Compound & Symmetry & System & Theory & Remark & Result \\
\hline
Ge₃N₄ (germanium nitride) & P31c & Co(Ge) defect (site 1 of 2), on 1 of 12 sublattice sites & r²SCAN & - & net magnetic moment of the simulation cell (spin only) 5 μ_B; maximum site-projected spin moment 2.917 μ_B \\
Al8PAs5Sb2 & Cm & neutral Al vacancy (site 5 of 8), 32-atom cell, from the pure elements & HSE & doubtful: it includes the strain energy of another functional's geometry & formation energy E_f 3.44 eV \\
CdHg₂Te₃(110) slab & F222 & thickness t = 7.5 Å & GGA-PBEsol & - & density of states within about 0.2 eV of the Fermi energy 0.196 states/eV per atom \\
TaNbAs₄ & P1 & - & GGA-PBEsol & - & bulk modulus K 142 GPa \\
Sn₄S₅Te₃ & P3m1 & Cl(S) defect (site 4 of 5), on 1 of 15 sublattice sites & r2SCAN+D3(BJ) & - & unit cell dimension a 3.837 Å; lattice constant c 24.98 Å; ⟨d⟩ from the doped site to its 3 NNs 2.813 Å; change in average atomic volume 1.196 % \\
Ti2InN & P63/mmc & - & GGA-PBEsol & - & average volume per atom 14.0 Å³ per atom \\
FePtCu2 & P4mm & - & GGA-PBEsol & - & lowest optical-branch frequency at the BZ center (negative for an imaginary mode) 110.7 cm^-1 \\
Bi₂O₂S (bismuth oxysulfide) & Pnnm & (001) face, thickness t = 9.5 Å & r²SCAN & - & specific surface energy 0.71 J/m² \\
Bi2Te3-type In2Te3 & R-3m & Sb substituting for In, 1 in 14 & r2SCAN+SOC & doubtful: the cells may differ in a second way, such as a distortion that only some of them made, so their differences needn't come from the stated change & density of states within about 0.4 eV of the Fermi energy 0.138 states/eV per atom \\
ZnGeWO6 & P-31c & - & GGA-PBEsol & - & me* 1.10 m_0 \\
K₂MnH₆ & Fm3̄m & Al(Mn) defect, on 1 of 4 sublattice sites & rVV10 & - & calculated widest DOS gap near the Fermi level EF 1.498 eV; calculated energy of the lowest unoccupied state relative to the highest occupied state 0.000 eV \\
PdAg₃(101̄1) slab & P6₃/mmc & thickness t = 10.1 Å & HSE & - & density of states within about 0.2 eV of the Fermi energy 0.189 states/eV per atom \\
HfSHBr & R3m & 2D sheet, 1L & LDA & doubtful & conduction band minimum below the vacuum level 4.52 eV \\
V6SnGe & Pm-3 & Si substituting for Ge, 1 in 4 & HSE & - & substitutional energy -0.42 eV \\
NaRhSe₂ & R3̄m & Ni(Rh) defect, on 1 of 7 sublattice sites & TASK & - & calculated widest DOS gap near the Fermi level EF 0.664 eV; calculated energy of the lowest unoccupied state relative to the highest occupied state 0.000 eV \\
WMoS2Se2 & Pmn21 & V substituting for W, 1 in 4 & r²SCAN & doubtful: it includes the strain energy of another functional's geometry & substitutional energy -0.28 eV \\